First-principles data

Al1 Ni1 Ta2 (P4mm, No. 99); r2SCAN meta-GGA; imaginary part of the dielectric constant due to interband transitions at 3 eV 15; imaginary part of the dielectric constant due to interband transitions at 5 eV 13
C36 TaZn2 (P63/mmc); r2SCAN meta-GGA; imaginary part of the dielectric constant due to interband transitions at 0.5 eV 66; imaginary part of the dielectric constant due to interband transitions at 0.75 eV 50; imaginary part of the dielectric constant due to interband transitions at 1 eV 48; imaginary part of the dielectric constant due to interband transitions at 1.25 eV 35; imaginary part of the dielectric constant due to interband transitions at 1.5 eV 33; imaginary part of the dielectric constant due to interband transitions at 2 eV 18
Mg1 Pd1 Y4 Zn2 (R-3m, No. 166); r2SCAN meta-GGA; imaginary part of the dielectric constant due to interband transitions at 3 eV 9.2; imaginary part of the dielectric constant due to interband transitions at 5 eV 7.0
Co1 V6 W1 (Pm-3, No. 200); r2SCAN meta-GGA; imaginary part of the dielectric constant due to interband transitions at 3 eV 19; imaginary part of the dielectric constant due to interband transitions at 5 eV 13